Calculated properties

Calculations on rhodium deposition on rhodium (211) via thermal ALD half-cycles of Rh(acac)(1,5-cod) and H2 (doses: 10 Pa for 2 s then 100 Pa for 10 s, with 5 s purges, acac: acetylacetonate, cod: 1,5-cyclooctadiene) with a mean-field microkinetic model on r²SCAN+rVV10//rev-vdW-DF2 (worse than guessing on published processes) (remark: this model missed its lab check; every site acts as a step edge in the model; the precursor already loosens a ligand as it lands; the model has no sink for the precursor's carbon, so any that stays limits growth; no sign that the precursor is stable; the slab's lower magnetic state isn't used) yield a high-temperature end of the ALD window for a scan from 50 to 400 °C of 400 °C.

With a mean-field microkinetic model on r²SCAN+rVV10//rev-vdW-DF2 (worse than guessing on published processes), we obtain for the thermal ALD recipe for Ni on Ni(111) (Ni(acac)2 dose, purge, H2 dose, purge) (doses: 10 Pa for 2 s then 100 Pa for 10 s, with 5 s purges, acac: acetylacetonate) (remark: this model missed its lab check; the model has no sink for the precursor's carbon, so any that stays limits growth; no sign that the precursor is stable) a high-temperature end of the ALD window for a scan from 50 to 400 °C of 400 °C.

Calculations on thermal Ru ALD on Ru(0001) using (ethylbenzene)(1,3-butadiene)Ru(0) and HCOOH (doses: 10 Pa for 2 s then 100 Pa for 10 s, with 5 s purges, PhEt: ethylbenzene) with a mean-field microkinetic model on RPBE//rev-vdW-DF2 (worse than guessing on published processes) (remark: this model missed its lab check; the precursor already loosens a ligand as it lands; the model has no sink for the precursor's carbon, so any that stays limits growth; no sign that the precursor is stable) yield a high-temperature end of the ALD window for a scan from 50 to 400 °C of 400 °C.